DFT results

- WTaS3Se in P3m1: PBE+D3(BJ) bulk modulus K 61 GPa
- KPSn in P6_3mc: r2SCAN bulk modulus K 32 GPa